According to r²SCAN, the (116) surface of ZrInAl (space group I41/amd) has a r2SCAN energy change on adsorption of NH3 without dissociation of -1.14 eV.